First-principles data

| Compound | System | Functional | O–Hf distance (4th nearest Hf atom) [angstrom] | Bond-stretching force constant k between O and its 4th closest Hf atom [eV/Å²] | d(O–O) to the nearest O [angstrom] | Spring constant for stretching between oxygen and the closest other oxygen atom [eV/Å²] | O–O distance to the 2nd nearest O neighbor [angstrom] | O–O stretching force constant for the 2nd nearest O neighbor [eV/Å²] |
|---|---|---|---|---|---|---|---|---|
| monoclinic hafnium oxide | oxygen position with coordination number 4 | HSE06 | 2.23 | 1.0 | 2.52 | 5.0 | 2.55 | 4.5 |